Simulation summary

Compound, Symmetry, Functional, DOS within ~0.4 eV of E_F [states/eV per atom]
Sc4Mo4Cr15Co, "R3m, no. 160", GGA-PBEsol, 0.952